Formula	Symmetry	Method	Result
intermetallic ZrNb	P4/mmm	PBEsol, quasi-harmonic to first order	αL (directional mean, 300 K, PBEsol) 5.4 ppm/K; mean linear CTE (300–1000 K, PBEsol) 5.8 ppm/K; PBEsol Grüneisen parameter γ at 300 K 0.92
protactinium ruthenium phosphide (PaRu₂P₂)	P3̄m1	PBEsol, quasi-harmonic to first order	αL (directional mean, 300 K, PBEsol) 5.0 ppm/K; mean linear CTE (300–1000 K, PBEsol) 5.6 ppm/K; PBEsol Grüneisen parameter γ at 300 K 1.32; isochoric thermal pressure coefficient at 300 K calculated with the PBEsol functional 2.97 MPa/K
holmium scandium arsenide (Ho₃ScAs₄)	Pm3̄m	PBEsol, quasi-harmonic to first order	αL (directional mean, 300 K, PBEsol) 10.3 ppm/K; mean linear CTE (300–1000 K, PBEsol) 10.7 ppm/K; PBEsol Grüneisen parameter γ at 300 K 1.50; isochoric thermal pressure coefficient at 300 K calculated with the PBEsol functional 2.64 MPa/K
Mo4Ni3Al5B4	Pmmm	PBEsol, quasi-harmonic to first order	αL (directional mean, 300 K, PBEsol) 8.9 ppm/K; mean linear CTE (300–1000 K, PBEsol) 10.1 ppm/K; PBEsol Grüneisen parameter γ at 300 K 1.85; isochoric thermal pressure coefficient at 300 K calculated with the PBEsol functional 5.48 MPa/K
zirconium tin silicide (Zr₅Sn₃Si)	P6₃/mcm	PBEsol, quasi-harmonic to first order	αL (directional mean, 300 K, PBEsol) 8.4 ppm/K; mean linear CTE (300–1000 K, PBEsol) 8.9 ppm/K; PBEsol Grüneisen parameter γ at 300 K 1.58; isochoric thermal pressure coefficient at 300 K calculated with the PBEsol functional 3.01 MPa/K
Al₄CS₄	I4̄	PBEsol, quasi-harmonic to first order	αL (directional mean, 300 K, PBEsol) 5.6 ppm/K; mean linear CTE (300–1000 K, PBEsol) 6.9 ppm/K; PBEsol Grüneisen parameter γ at 300 K 0.60; isochoric thermal pressure coefficient at 300 K calculated with the PBEsol functional 1.09 MPa/K
intermetallic LaYAu	Pnma	PBEsol, quasi-harmonic to first order	αL (directional mean, 300 K, PBEsol) 9.3 ppm/K; mean linear CTE (300–1000 K, PBEsol) 9.7 ppm/K; PBEsol Grüneisen parameter γ at 300 K 1.10; isochoric thermal pressure coefficient at 300 K calculated with the PBEsol functional 1.66 MPa/K
intermetallic YNiAl₂	Cmcm	PBEsol, quasi-harmonic to first order	αL (directional mean, 300 K, PBEsol) 9.7 ppm/K; mean linear CTE (300–1000 K, PBEsol) 10.3 ppm/K; PBEsol Grüneisen parameter γ at 300 K 1.25; isochoric thermal pressure coefficient at 300 K calculated with the PBEsol functional 2.75 MPa/K